| Compound | Space group | System | Functional | Calculated VBM–CBM gap [eV] |
|---|---|---|---|---|
| GeTaV (010) | #62 | film 6.8 angstroms in thickness | HISS | 0.00 |
| GaO4V (001) | #12 | film 6.2 angstroms in thickness | HISS | 4.52 |